tetragonal TiGe2O6 (space group P4_2/mnm, No. 136), temperature: 300; r2SCAN+U; lattice thermal conductivity along c at 300 K by the Boltzmann equation in r2SCAN+U: 23.02 W/(m K); rise in the lattice thermal conductivity in r2SCAN+U at 300 K with one isotope of each element: 3.2 %
rhombohedral cobalt aluminum oxide CoAlO3 (space group R-3, No. 148), temperature: 300, grain: 20; r2SCAN+U; lattice thermal conductivity along c at 300 K by the Boltzmann equation in r2SCAN+U: 43.03 W/(m K)
2H delafossite CuYO2, temperature: 300; r2SCAN+U; lattice thermal conductivity along c at 300 K by the Boltzmann equation in r2SCAN+U: 29.84 W/(m K)
monoclinic barium tungsten oxide Ba3WO6 (space group C2/c, No. 15), temperature: 300; r2SCAN+U; lattice thermal conductivity along c at 300 K by the Boltzmann equation in r2SCAN+U: 0.74 W/(m K)